Calculated properties

amorphous In-Ga oxide (In:Ga = 1:5), Ga atom (neighbours O at 1.84, 1.84 and 1.86 Å; H at 1.67 and 1.93 Å; nearest metal In at 2.91 Å; 1.61 Å from the defect) at an O vacancy holding two H (charge 0; as two H on metals; the missing O was bonded to 1 In and 2 Ga; nearest metals Ga at 1.6 Å, Ga at 2.1 Å, In at 2.4 Å, Ga at 3.2 Å and Ga at 3.6 Å) by HSE06 on r²SCAN geometries (remark: such values missed their lab check; a learned potential made the glass) -> C_Q(⁷¹Ga) 32.7 MHz, EFG tensor asymmetry 0.17
non-crystalline Ga-Zn oxide of metal composition Ga:Zn = 2:1, Ga atom (bonded to 4 O at 1.83 to 1.84 Å), sample 8, generated by quenching, no defect introduced by r²SCAN with semicore states (remark: such values missed their lab check; a learned potential made the glass) -> C_Q(⁷¹Ga) -5.8 MHz
amorphous Ga2O3, Ga atom (bonded to 4 O; 2.63 Å from the defect) at interstitial H (charge -1; as H on metal; nearest metals Ga at 1.5 Å, Ga at 2.6 Å, Ga at 2.6 Å, Ga at 2.7 Å and Ga at 3.4 Å) by HSE06 on r²SCAN geometries (remark: such values missed their lab check; a learned potential made the glass; usually not the lowest form at this charge) -> C_Q(⁷¹Ga) -18.2 MHz
non-crystalline Ga-Zn oxide of metal composition Ga:Zn = 5:1, Ga atom (bonded to 5 O; to 4 O without the defect; 2.45 Å from the defect) at interstitial H (charge -1; as a hydroxyl; nearest metals Ga at 2.4 Å, Ga at 2.5 Å, Ga at 2.9 Å, Ga at 3.0 Å and Ga at 3.2 Å) by LAK on r²SCAN geometries (remark: such values missed their lab check; a learned potential made the glass; metals trap two of the electrons; includes a lasting rearrangement of the glass) -> C_Q(⁷¹Ga) -7.3 MHz